Computed values

We ran DD-PBE0 on HSE06 geometries on C on O's site next to Ga on Al's site in α-Al2O3 (R-3c) (charge -1, spin 1/2, about C1 symmetry, nucleus: Al with 5 O at 1.88 to 2.05 Å and 1 C at 1.89 Å, 1.89 Å from the atom with the most spin) (remark: the isotropic part lacks core polarization) and found that its isotropic ²⁷Al hyperfine coupling a is -20.6 MHz and its axial ²⁷Al hyperfine coupling b (A∥ = a + 2b) is 3.06 MHz.

We ran r2SCAN on HSE06 geometries on the (Ti_Al + Si_Al) complex in wurtzite aluminum nitride (P63mc) (charge 0, spin 1, about C1 symmetry, nucleus: Al with 4 N at 1.83 to 1.91 Å, 3.14 Å from the atom with the most spin) (remark: the isotropic part lacks core polarization) and found that its isotropic ²⁷Al hyperfine coupling a is 8.18 MHz and its axial ²⁷Al hyperfine coupling b (A∥ = a + 2b) is 0.64 MHz.